Calculated properties

| crystal | case | method | remark | result |
|---|---|---|---|---|
| clean Cu(111) | (cyclopentadienyl)tris(dimethylamido)hafnium adsorbed on a full inhibitor layer of pyridine (bound by pyridine → C5H4N* + ½ H2; 4.7 per nm²), 1.48 nm² periodic slab model | r²SCAN+rVV10 | - | shortest distance from the molecule's H to an inhibitor's C 2.56 Å; z-position of the precursor Hf relative to the top heavy atom of the undisturbed layer 4.1 Å; net Bader charge of the adsorbed molecule 0.00 e |
| non-crystalline Al₂O₃ with 7.2 surface OH groups per square nanometer | bis(cyclopentadienyl)dihydridomolybdenum adsorbed on a full inhibitor layer of aniline (bound by aniline + OH* → C6H6N* + H2O; 4.5 per nm²), less one molecule per cell,, 1.11 nm² periodic slab model | r²SCAN+rVV10 | one patch of a glass that a learned potential made; the slab has a lower form | shortest distance from the molecule's H to an inhibitor's C 2.72 Å; z-position of the precursor Mo relative to the top heavy atom of the undisturbed layer 2.3 Å; net Bader charge of the adsorbed molecule -0.01 e |
| bare W(110) | tetrakis(dimethylamido)hafnium adsorbed on a full inhibitor layer of 1,3-dimethylimidazol-2-ylidene (bound by IMe → C5H7N2* + ½ H2; 3.4 per nm²), 1.48 nm² cell | r²SCAN+rVV10 | - | shortest distance from the molecule's H to an inhibitor's C 2.51 Å; z-position of the precursor Hf relative to the top heavy atom of the undisturbed layer 3.0 Å; net Bader charge of the adsorbed molecule -0.03 e |
| amorphous Si3N4 with 4.3 NH2 and 4.3 NH per nm² | tricarbonyl(trimethylenemethane)ruthenium adsorbed on a full inhibitor layer of benzoic acid (bound by PhCOOH + NH2* → C7H5O2* + NH3; 4.3 per nm²), less one molecule per cell,, 1.16 nm² cell | r²SCAN+rVV10 | one patch of a glass that a learned potential made; the slab has a lower form | shortest distance from the molecule's H to an inhibitor's C 2.84 Å; z-position of the precursor Ru relative to the top heavy atom of the undisturbed layer 1.2 Å; net Bader charge of the adsorbed molecule -0.03 e |
| bare TiN(100) | bis(ethylbenzene)molybdenum adsorbed on a full inhibitor layer of 3-hexyne (bound by hexyne → C6H9* + ½ H2; 2.8 per nm²), 1.78 nm² cell | r²SCAN+rVV10 | its electronic state is in doubt | shortest distance from the molecule's H to an inhibitor's C 2.62 Å; z-position of the precursor Mo relative to the top heavy atom of the undisturbed layer 2.4 Å; net Bader charge of the adsorbed molecule 0.09 e |